* IrIn6O12 (R-3): r²SCAN shifted to the HSE06 gap refractive index perpendicular to the c axis at 589 nm 3.09, refractive index nc at 589 nm 2.74
* RhZnSr2O6 (P21/c): r²SCAN shifted to the HSE06 gap refractive index at 589 nm for light polarized at 44° to b 2.04, principal refractive index at 589 nm (axis inclined 39° to c) 2.19, n (λ = 589 nm, E at 30° to a) 2.30
* ordered CaTe0.5Se0.5 (P4/mmm): r²SCAN+rVV10 shifted to the HSE06 gap refractive index perpendicular to the c axis at 589 nm 2.50, refractive index nc at 589 nm 2.48
* Mn4CuO8 (C2/m): r²SCAN+U shifted to the HSE06 gap n (λ = 589 nm, E at 8° to a) 2.30, RI at 589 nm (close to the ab-plane normal) 2.43, index of refraction along b at a wavelength of 589 nm 2.56
* MnK2PO3F4 (P21/c): r²SCAN+U shifted to the HSE06 gap index of refraction along b at a wavelength of 589 nm 1.48, n (λ = 589 nm, E at 7° to a) 1.51, RI at 589 nm (close to the ab-plane normal) 1.53
* RuTe2O6 (P21/c): r²SCAN shifted to the HSE06 gap n(589 nm, E ⊥ ab) 2.35, index of refraction along b at a wavelength of 589 nm 2.38, n (E ∥ a, λ = 589 nm) 2.44
* HgRbSe (Pmm2): r²SCAN+rVV10 shifted to the HSE06 gap n (E ∥ a, λ = 589 nm) 1.88, index of refraction along b at a wavelength of 589 nm 2.82, refractive index nc at 589 nm 1.94
* ZrAg2Rb2Se3S (P1): r²SCAN+rVV10 shifted to the HSE06 gap principal refractive index at 589 nm (axis inclined 14° to c) 2.40, n (λ = 589 nm, E at 21° to a) 2.44, refractive index at 589 nm for light polarized at 30° to b 2.46
* NdTbO2CN2 (P3m1): r²SCAN shifted to the HSE06 gap refractive index perpendicular to the c axis at 589 nm 1.88, refractive index nc at 589 nm 2.22
* ZrRb2H6 (Ama2): r²SCAN shifted to the HSE06 gap n (E ∥ a, λ = 589 nm) 2.02, index of refraction along b at a wavelength of 589 nm 1.91, refractive index nc at 589 nm 1.92
* C12H16N2O5S (P-1): r²SCAN+rVV10 shifted to the HSE06 gap n (λ = 589 nm, E at 41° to a) 1.53, n (λ = 589 nm, E at 49° to a) 1.76, principal refractive index at 589 nm (axis inclined 21° to c) 1.84
* Bi6MgO20As4 (P-1): r²SCAN shifted to the HSE06 gap with spin–orbit coupling refractive index at 589 nm for light polarized at 23° to b 2.13, n (λ = 589 nm, E at 57° to a) 2.17, principal refractive index at 589 nm (axis inclined 33° to c) 2.18
* AgCdCl6 (P-1): r²SCAN+rVV10 shifted to the HSE06 gap principal refractive index at 589 nm (axis inclined 12° to c) 0.96, n (λ = 589 nm, E at 48° to a) 1.80, n (λ = 589 nm, E at 43° to a) 1.84
* YAgW2O8 (P-1): r²SCAN shifted to the HSE06 gap refractive index at 589 nm for light polarized at 17° to b 2.15, n (λ = 589 nm, E at 13° to a) 2.24, RI at 589 nm (close to the ab-plane normal) 2.38
* GdBiBr6 (C2): r²SCAN+rVV10 shifted to the HSE06 gap n(589 nm, E ⊥ ab) 2.03, n (E ∥ a, λ = 589 nm) 2.08, index of refraction along b at a wavelength of 589 nm 2.09
* CH8GaN (C2/c): r²SCAN+rVV10 shifted to the HSE06 gap principal refractive index at 589 nm (axis inclined 5° to c) 1.61, index of refraction along b at a wavelength of 589 nm 1.64, 589 nm index of refraction with vibration direction approximately normal to (100) 1.67